## Ba2Cu2SO3 [Fmmm]
DFT-PBEsol results
remark: doubtful: the cell and its end members may not have kept one structure
formation energy referenced to the P4/mmm phases of BaCuO₂ and BaCuS₂: 139.3 meV/atom